wurtzite GaN (space group P63mc), B on Ga's site next to Mg on Ga's site, charge 0, spin 1/2, about C1 symmetry, nucleus: Ga with 4 N at 1.93 to 1.96 Å, 3.5 Å from the atom with the most spin by DFT-HSE06 (remark: the isotropic part lacks core polarization) -> principal value of A(⁶⁹Ga) closest to zero -8.53 MHz, intermediate-magnitude principal value of the ⁶⁹Ga hyperfine tensor -9.82 MHz, ⁶⁹Ga principal hyperfine coupling constant (largest in magnitude) -10.1 MHz
beta-gallium oxide (space group No. 12), In_Ga–Be_Ga pair, charge +1, spin 1, on the Ga site with 4 O at a mean 1.84 Å and the Ga site with 6 O at a mean 2.00 Å, about C1 symmetry, nucleus: Ga with 4 O at 1.82 to 1.93 Å, 3.2 Å from the atom with the most spin by DFT-HSE06 (remark: the isotropic part lacks core polarization) -> principal value of A(⁶⁹Ga) closest to zero -30.7 MHz, intermediate-magnitude principal value of the ⁶⁹Ga hyperfine tensor -31.9 MHz, ⁶⁹Ga principal hyperfine coupling constant (largest in magnitude) -33.0 MHz